DFT results

[MS0] NiAuIn2 (11-20) (#164), d_slab = 8.3 Å (remark: doubtful: it includes the strain energy of another functional's geometry): surface energy σ = 0.96 J/m^2
[PBEsol] SrCo2Ga2, (100) film, about 10 Å thick: mean density of states in a window of roughly ±0.2 eV centred on E_F = 0.746 states/eV per atom, spin polarization near the Fermi level = -27.87 %, highest spin magnetic moment among all atomic sites = 1.115 μ_B
[r²SCAN] YHfNi (#129), neutral Vac(Ni) defect, supercell of 24 atoms: mean density of states in a window of roughly ±0.4 eV centred on E_F = 0.887 states/eV per atom
[SG4] α-ZrSi (Pnma), (110) surface, 6.6 Å film: mean density of states in a window of roughly ±0.2 eV centred on E_F = 0.474 states/eV per atom
[PBEsol] Sr3In4Ge2 (#12): incompressibility = 41 GPa
[HISS] CdHg2Te3 (010) (#9), d_slab = 13.8 Å: calculated lowest direct bandgap = 1.411 eV
[HSE06] Ni8In2Bi (#123): mean density of states in a window of roughly ±0.4 eV centred on E_F = 0.527 states/eV per atom
[PBEsol] Sc2RuGeSi (#12): Debye temperature from elastic constants = 447.2 K